Crystal; Space group; Theory; Formation energy from the elements [eV per atom]
Hf2V2CN3; Pmm2; r²SCAN; -1.4
Ca3Ag; Pm-3m; r²SCAN; 0.0
ScPd2; Fddd; BEEF-vdW; -0.8
AuS2I; C2221; r2SCAN+D3(BJ); -0.2
Mg₅CdS₃Se₃; Pmm2, no. 25; PBEsol; -1.2
Pt₅AlGe; P4/mmm, no. 123; r²SCAN; -0.6
AgCu5; Cmmm; r²SCAN; 0.1
Pt₅Zn; P4/mmm, no. 123; r²SCAN; -0.2